MgHf2N3I [P4/mmm] by rev-vdW-DF2 → density of states within about 0.4 eV of the Fermi level 0.205 states/eV per atom
B1 tantalum(IV) carbide by revTPSS (remark: doubtful) → density of states within about 0.4 eV of the Fermi level 0.298 states/eV per atom
Pd2HgTe3 [P-3m1] by r²SCAN → density of states within about 0.4 eV of the Fermi level 0.267 states/eV per atom
Hf2SSe2Te [P3m1], neutral point defect Hf_i, 24-atom cell by PBE+D3(BJ) → density of states within about 0.4 eV of the Fermi level 0.320 states/eV per atom